DFT results

1. freestanding HfO2 membrane with (101) faces and 8 cation layers, derived from the polar oIII polymorph (Pca2_1), polar c axis, +1.5% in-plane biaxial strain, unpassivated: r2SCAN+rVV10 (remark: not checked against measurements; it may have no barrier to the lower form; only metastable) eff. coordination no., cation layer 7 from the positive-polarization side 6.0, eff. coordination no., cation layer 8 from the positive-polarization side 4.7
2. freestanding Hf0.5Zr0.5O2 membrane with (100) faces and 12 cation layers, derived from the polar oIII polymorph (Pca2_1), adsorbate-free, polar along c, Hf and Zr ordered in alternate layers: r2SCAN+rVV10 (remark: not checked against measurements) eff. coordination no., cation layer 7 from the positive-polarization side 6.8, eff. coordination no., cation layer 8 from the positive-polarization side 6.8, eff. coordination no., cation layer 9 from the positive-polarization side 6.7, eff. coordination no., cation layer 10 from the positive-polarization side 6.6, eff. coordination no., cation layer 11 from the positive-polarization side 6.2, eff. coordination no., cation layer 12 from the positive-polarization side 4.8
3. a free-standing (011) film of 8 cation layers cut from polar orthorhombic (Pca21) ZrO2, polar axis c, with 1 H2O taken up on each face and 1 × (H⁺ taken off on the positive face and H⁺ added on the negative face) per 38 Å² cell: r2SCAN+rVV10 (remark: not checked against measurements) eff. coordination no., cation layer 7 from the positive-polarization side 6.7, eff. coordination no., cation layer 8 from the positive-polarization side 5.8